Q: What does DFT (r2SCAN) give for HgRh$_2$Ag$_4$Si in R3m (on the lattice of Li4Rh2HgSi)?
A: The density of states within about 0.2 eV of the Fermi level is 0.397 states/eV per atom.

Q: What does TPSS give for bunsenite (NiO) (+1.5% biaxial strain in the (001) plane, other dimensions held) (remark: not the ground state)?
A: The density of states within about 0.2 eV of the Fermi level is 0.214 states/eV per atom, the mean Fermi velocity is 2.331 10⁵ m/s, the spin polarisation near the Fermi level is 16.54 % and the largest spin moment on one atom is 1.622 μB.
Measurements on unstrained NiO (Fm-3m) find an ordered moment of 1.81 μB (single crystal, for Ni, form factor extrapolated to Q = 0, neutron diffraction).

Task: estimate the DFT-PBEsol result for TiZnNd$_2$O$_6$ in P4/mmm.
Answer: density of states within about 0.2 eV of the Fermi level 1.581 states/eV per atom, spin polarisation near the Fermi level 97.03 % and largest spin moment on one atom 2.971 μB

Task: estimate the DFT (r2SCAN) result for alpha-W.
Answer: density of states within about 0.2 eV of the Fermi level 0.392 states/eV per atom, mean Fermi velocity 8.738 10⁵ m/s, shear modulus (Hill average) 159.1 GPa, Young's modulus (Hill average) 411.6 GPa, elastic constant C11 570.4 GPa and elastic constant C12 213.2 GPa
When W (Im-3m) is measured, the shear modulus is 150 GPa (approximate), the Young's modulus is 400 GPa (bcc), the C11 is 501 GPa (bcc) and the C12 is 198 GPa (bcc, single crystal, 298 K).

Q: What does DFT-PBE give for rocksalt LaS?
A: The density of states within about 0.2 eV of the Fermi level is 0.578 states/eV per atom, the mean Fermi velocity is 6.895 10⁵ m/s, the Drude plasma energy (mean over directions) is 5.680 eV and the resistivity times mean free path, ρλ (mean over directions) is 11.26 10⁻¹⁶ Ω m².

Q: What does DFT-PBEsol give for WN in F$\bar{4}$3m?
A: The density of states within about 0.2 eV of the Fermi level is 0.911 states/eV per atom and the energy relative to the wurtzite structure is 292.2 meV/atom.

Task: estimate the DFT-PBE result for BiInCu$_4$ in P$\bar{6}$m2 (at 4 GPa).
Answer: density of states within about 0.2 eV of the Fermi level 0.327 states/eV per atom

Q: What does DFT-PBEsol give for TiNbMo2N4 in Cm (at 1.5 GPa)?
A: The density of states within about 0.2 eV of the Fermi level is 0.445 states/eV per atom.

Q: What does AM05 give for Al$_3$CuCoRu in Amm2 (+2.4% uniaxial strain along [100])?
A: The density of states within about 0.2 eV of the Fermi level is 0.500 states/eV per atom, the spin polarisation near the Fermi level is -15.30 % and the largest spin moment on one atom is 0.390 μB.

Q: What does DFT-PBEsol give for NiRuCo$_2$ in P$\bar{6}$m2 (remark: not the ground state)?
A: The density of states within about 0.2 eV of the Fermi level is 1.371 states/eV per atom, the mean Fermi velocity is 2.567 10⁵ m/s, the spin polarisation near the Fermi level is -46.02 % and the largest spin moment on one atom is 1.463 μB.

Task: estimate the rev-vdW-DF2 result for ScBN2 in P-6m2 (on the lattice of AlBN2) (remark: doubtful).
Answer: density of states within about 0.2 eV of the Fermi level 0.107 states/eV per atom

Q: What does PBE+D3(BJ) give for SbB$_3$N$_4$ in Pmm2 (on the lattice of AlB3N4)?
A: The density of states within about 0.2 eV of the Fermi level is 0.343 states/eV per atom.

Task: estimate the DFT-PBEsol result for Au2Ga3Al3 in P-4m2.
Answer: density of states within about 0.2 eV of the Fermi level 0.345 states/eV per atom

Q: What does RPBE give for Ni in Fm-3m?
A: The density of states within about 0.2 eV of the Fermi level is 1.535 states/eV per atom, the mean Fermi velocity is 3.034 10⁵ m/s, the spin polarisation near the Fermi level is -78.59 % and the largest spin moment on one atom is 0.673 μB.
In experiments on it, the ordered moment is 0.6 μB (fcc, for Ni, 0 K, neutron diffraction).

Task: estimate the optB88-vdW result for SiC in P$\bar{6}$m2.
Answer: density of states within about 0.2 eV of the Fermi level 0.281 states/eV per atom and mean Fermi velocity 10.84 10⁵ m/s

Q: What does DFT-PBE give for MgAl2 in I4/mmm (at 4 GPa)?
A: The density of states within about 0.2 eV of the Fermi level is 0.389 states/eV per atom and the mean Fermi velocity is 10.95 10⁵ m/s.

Q: What does r2SCAN+rVV10 give for Co$_2$FeMn in I$\bar{4}$m2 (on the lattice of MnFePt2)?
A: The density of states within about 0.2 eV of the Fermi level is 1.046 states/eV per atom, the mean Fermi velocity is 2.425 10⁵ m/s, the spin polarisation near the Fermi level is -44.16 % and the largest spin moment on one atom is 3.682 μB.

Q: What does r2SCAN+rVV10 give for NiSi2 in Fm-3m?
A: The density of states within about 0.2 eV of the Fermi level is 0.272 states/eV per atom, the mean Fermi velocity is 6.697 10⁵ m/s, the shear modulus (Hill average) is 59.11 GPa, the Young's modulus (Hill average) is 158.5 GPa, the elastic constant C11 is 208.7 GPa and the elastic constant C12 is 144.1 GPa.

Q: What does DFT (r2SCAN) give for HfTi3Si4 in Pm?
A: The density of states within about 0.2 eV of the Fermi level is 0.269 states/eV per atom.

Q: What does MS2 give for ThC in Fm$\bar{3}$m (on the lattice of ThN)?
A: The density of states within about 0.2 eV of the Fermi level is 0.566 states/eV per atom and the mean Fermi velocity is 5.626 10⁵ m/s.

Task: estimate the DFT-PBE result for PbPt$_6$Sb in P4/mmm.
Answer: density of states within about 0.2 eV of the Fermi level 0.549 states/eV per atom

Q: What does DFT (LDA) give for Al$_4$CoIr in P4/mmm?
A: The density of states within about 0.2 eV of the Fermi level is 0.376 states/eV per atom.

Task: estimate the r2SCAN+SOC result for W3Mo3PtAg in Pmmm.
Answer: density of states within about 0.2 eV of the Fermi level 0.636 states/eV per atom

Q: What does DFT-PBE give for Nb$_2$CN in P3m1?
A: The density of states within about 0.2 eV of the Fermi level is 0.696 states/eV per atom.

Task: estimate the r2SCAN+rVV10 result for ScB3N4 in P-6m2 (on the lattice of AlB3N4) (remark: doubtful).
Answer: density of states within about 0.2 eV of the Fermi level 0.159 states/eV per atom

Task: estimate the PBE+D4 result for BiAuMg in P4/nmm.
Answer: density of states within about 0.2 eV of the Fermi level 0.299 states/eV per atom

Task: estimate the DFT-PBEsol result for SnPbTe$_2$ in Pmma (-0.5% biaxial strain in the (001) plane) (remark: doubtful).
Answer: density of states within about 0.2 eV of the Fermi level 0.120 states/eV per atom

Task: estimate the r2SCAN+rVV10+SOC result for MoWTaP$_3$ in Amm2 (+2.4% uniaxial strain along [100]).
Answer: density of states within about 0.2 eV of the Fermi level 0.413 states/eV per atom

Q: What does PW91 give for Ta$_2$ZrC$_2$Si in P$\bar{3}$m1?
A: The density of states within about 0.2 eV of the Fermi level is 0.598 states/eV per atom.

Q: What does DFT (r2SCAN) give for MoSiC$_2$ in P3m1 (+1.5% biaxial strain in the (0001) plane)?
A: The density of states within about 0.2 eV of the Fermi level is 0.428 states/eV per atom, the energy relative to the unstrained cell is 6.390 meV/atom and the mean in-plane stress, positive in tension is 5.935 GPa.

Q: What does DFT-PBE give for CuCo$_2$Ru$_3$ in Pm (-2% uniaxial strain along [010])?
A: The density of states within about 0.2 eV of the Fermi level is 1.290 states/eV per atom, the spin polarisation near the Fermi level is -20.40 %, the largest spin moment on one atom is 1.368 μB, the energy relative to the unstrained cell is 4.579 meV/atom and the uniaxial stress, positive in tension is -6.080 GPa.

Q: What does r2SCAN+rVV10 give for CoFeB$_2$ in P2$_1$/m (+3% uniaxial strain along [100]) (remark: doubtful)?
A: The density of states within about 0.2 eV of the Fermi level is 0.434 states/eV per atom, the spin polarisation near the Fermi level is -43.69 %, the largest spin moment on one atom is 1.794 μB, the energy relative to the unstrained cell is 5.910 meV/atom and the uniaxial stress, positive in tension is 7.829 GPa.